Computed values

When the reaction Ru(cymene)(tmm)(g) + 28/3 HCHO(g) → Ru(s) + 7 C2H2(g) + 28/3 CO(g) + 37/3 H2(g) (cymene: p-cymene, tmm: trimethylenemethane) is calculated with ωB97M-V with measured sublimation enthalpies (remark: this method missed its lab check), the reaction enthalpy at 298 K is 15.31 eV.